r2SCAN predicts that PtZn2 in Cmcm, no. 63 has a permittivity at 633 nm (ε1) of -8.3 and a permittivity at 633 nm (ε2) of 12.
r2SCAN predicts that Ru2TiSn in P4/mmm, no. 123 has an absorption of a small sphere in water (400 to 700 nm) of 6.9 μm²/μm³ and an absorption of a small sphere in water (700 to 1350 nm) of 2.8 μm²/μm³.
r2SCAN predicts that PdTi3S6 in R-3, no. 148 has a wavelength (dip in reflectance) of 470 nm and a reflectance (dip in reflectance) of 31 %.
r2SCAN predicts that TiCoGa in P-62m has a unscreened plasma energy of free electrons of 2.05 eV, a least unscreened plasma energy over polarisations of 1.75 eV, a lowest plasmon of 16.02 eV, a sunlight absorbed by an opaque piece of 44 %, a daylight through a 10 nm film of 14 % and a width of hyperbolic range of 0.00 eV.
r²SCAN+rVV10 predicts that chromium diselenide in P-3m1, no. 164 has a site moments (Cr) of 2.65 μB and a site moments (Se) of -0.22 μB.
r2SCAN gives Zr6NS in R32, no. 155 an absorption of a small sphere in water (400 to 700 nm) of 15 μm²/μm³ and an absorption of a small sphere in water (700 to 1350 nm) of 5.0 μm²/μm³.
r²SCAN+rVV10 shifted to the HSE06 gap gives C6H8AuN3 in C2/m, no. 12 a refractive index at 589 nm (at 15° from a) of 1.90, a refractive index at 589 nm (at 33° from c) of 1.99 and a refractive index at 589 nm (along b) of 2.45.
r²SCAN+U gives CaLaFeO4 in C2221, no. 20 an energy above hull of 66 meV/atom and a density of 5.42 g/cm³.
r2SCAN gives Zr3FeRu2 in P4/mmm, no. 123 a mean Bader charge (Zr) of 1.45 e, a mean Bader charge (Fe) of -1.22 e and a mean Bader charge (Ru) of -1.57 e.
r²SCAN+rVV10 predicts that Sr2GaBr in P21/m has a resistivity times mean free path along worst axis of 567 ×10⁻¹⁶ Ω m².
r²SCAN+rVV10 gives TlHg2InBr4 in P1 a nearest neighbours (In–Br) of 2.50 Å, a nearest neighbours (Hg–Hg) of 3.17 Å and a nearest neighbours (Tl–Hg) of 3.18 Å.
HSE06 gives TiNbO4 in C2/m, no. 12 a calculated band gap of 1.5 eV.
r2SCAN gives ZrTiCu in P4/mmm, no. 123 a colour CIELAB (L*) of 83, a colour CIELAB (a*) of -2, a colour CIELAB (b*) of 1 and a colour CIELAB (C*) of 2.
r2SCAN gives Ba2Ni2Al in C2/c, no. 15 a unscreened plasma energy of free electrons of 2.52 eV, a least unscreened plasma energy over polarisations of 1.74 eV, a lowest plasmon of 8.80 eV, a plasmonic quality −ε1/ε2 at 633 nm of 0.21, a sunlight absorbed by an opaque piece of 44 % and a daylight through a 10 nm film of 32 %.
r2SCAN gives uranium digermanide in Cmmm, no. 65 a states at the Fermi level of 0.54 per eV per atom.
r²SCAN+U+rVV10 predicts that CuPdF5 in P1, no. 1 has a calculated least direct gap of 1.49 eV.